{"compound": "Si(100)-(2×1):H with one H bonded to each Si of every dimer", "system": "band of the symmetric C-H stretch of CH3 bonded to C (one mode per cell) at the reacting site after the step Si-H* + Hf(NEtMe)4 → Si-NEtMe* + HfH(NEtMe)3, 1.2 nm² cell", "method": "DFT-PBEsol", "remark": "not checked against measurements; the product may have lower forms", "infrared intensity I_⊥ (per cell, field perpendicular to the surface plane) [km/mol]": 5.7}
{"compound": "amorphous SiO2 surface with 4.1 OH groups per nm²", "system": "band of the O-H stretch of hydrogen-bonded OH bonded to Si (the lower in wavenumber of 2 such; one mode per cell) at the reacting site before the step O-H* + SiMe3(NMe2) → O-SiMe2(NMe2)* + CH4, 1.5 nm² cell", "method": "r2SCAN+rVV10", "remark": "not checked against measurements; one small patch, and a learned potential made the glass", "infrared intensity I_⊥ (per cell, field perpendicular to the surface plane) [km/mol]": 0.1}